HSE06 run on beta-gallium oxide in C2/m, complex formed by substitutional carbon on the oxygen site and substitutional titanium on the gallium site, charge 0, spin 1/2, on the Ga site with 6 O at a mean 2.00 Å and the O site with 3 Ga at a mean 1.87 Å, about Cs symmetry, nucleus: Ga with 3 O at 1.86 to 1.89 Å and 1 C at 1.89 Å, 1.89 Å from the atom with the most spin, mean of 2 alike (remark: this charge is never the stable one) finished: CQ(⁶⁹Ga) = -31.9 MHz, quadrupolar asymmetry parameter ηQ = 0.51, spin density integrated over the atom's Voronoi cell = 0.008 electrons, site-projected net spin of s character (PAW sphere) = -0.006 electrons, p-orbital spin population in the atom's PAW sphere = -0.003 electrons, d contribution to the site's PAW-sphere spin magnetisation = 0.010 electrons